Calculated properties

| crystal | symmetry | theory | remark | p-type doping limit above the VBM [eV] | n-type doping limit below the CBM [eV] |
|---|---|---|---|---|---|
| hexagonal SrSnSi3O9 | #188 | r²SCAN with HSE06 band edges | only lower bounds | 1.52 | 0.63 |
| orthorhombic Ba2MgBi2 | #36 | r²SCAN+rVV10 with HSE06 band edges | - | -0.11 | -0.39 |
| ZnAs2 | P21/c | r²SCAN with HSE06 band edges | - | -0.79 | -0.42 |
| triclinic C8H14ClGaN6S2 | #2 | r²SCAN+rVV10 with HSE06 band edges | - | 0.57 | 0.38 |
| Fr3Lu(PO4)2 | P-3m1 | r²SCAN with HSE06 band edges | only lower bounds | 0.86 | 1.83 |
| monoclinic Ag2HgGeTe2S2 | #5 | r²SCAN+rVV10 with HSE06 band edges | - | 0.18 | 0.10 |
| beta-ZnC2O4 | - | r²SCAN with HSE06 band edges | only lower bounds | 1.65 | 1.33 |
| grossite CaAl4O7 | - | r²SCAN with HSE06 band edges | only lower bounds | 1.15 | -0.29 |
| T-YTaO4 | - | r²SCAN with HSE06 band edges | - | 1.40 | 1.08 |
| Nb3Sb2Te5 | I-43m | r²SCAN with HSE06 band edges | - | 0.40 | 0.57 |
| triclinic BaAl2(P2O7)2 | #2 | r²SCAN with HSE06 band edges | only lower bounds | 1.27 | 2.60 |
| monoclinic Sr2TaN3 | #15 | r²SCAN with HSE06 band edges | only lower bounds | 0.54 | -0.24 |